Simulation summary

Ga$_{2}$SiTe in I-42d, #122 (temperature: 300, bands: hse06, carriers: electrons, doping: 19) was studied in AMSET without the carriers' screening of phonons (r2SCAN's bands fitted to HSE06's, with spin-orbit coupling), where its thermoelectric power from AMSET for 10¹⁹ electrons/cm³ at 300 K equals -322 μV K⁻¹, its AMSET power factor at 300 K and optimal electron doping equals 37.4 μW/(cm K²), its n-type PF_max at 300 K (AMSET, best axis) equals 41.3 μW/(cm K²), its best-to-worst-axis S²σ ratio at 300 K from AMSET, at the electron concentration that maximizes the best-axis S²σ equals 1.5 and its peak n-type ZT at 300 K with an assumed lattice thermal conductivity equals 0.67.

Within AMSET without the carriers' screening of phonons (r2SCAN's bands fitted to HSE06's, with spin-orbit coupling), chalcopyrite MgSnSb$_{2}$ is found to have a thermoelectric power from AMSET for 10¹⁹ electrons/cm³ at 300 K of -113 μV K⁻¹, a polar optical phonon scattering rate of electrons in the pure crystal at 300 K of 4.7 per ps, a ratio of POP to total scattering rate for electrons in the pristine crystal at T = 300 K of 93 % and a σ (AMSET, n$_{e}$ = 10¹⁹ cm⁻³, T = 300 K) of 1003 S/cm.

CdAlAsSe in R3m, #160 (temperature: 300, bands: hse06, carriers: electrons, doping: 19) was studied in AMSET without the carriers' screening of phonons (r2SCAN's bands fitted to HSE06's, with spin-orbit coupling), where its thermoelectric power from AMSET for 10¹⁹ electrons/cm³ at 300 K equals -90 μV K⁻¹, its AMSET power factor at 300 K and optimal electron doping equals 3.8 μW/(cm K²), its n-type PF_max at 300 K (AMSET, best axis) equals 4.2 μW/(cm K²), its best-to-worst-axis S²σ ratio at 300 K from AMSET, at the electron concentration that maximizes the best-axis S²σ equals 1.2 and its peak n-type ZT at 300 K with an assumed lattice thermal conductivity equals 0.10.